## AlGaSb₂O₈ (space group #3)
HSE results
remark: doubtful: it includes the strain energy of another functional's geometry
energy of mixing from GaSbO4 and AlSbO4 in the Pnc2 structure: 0.714 meV/atom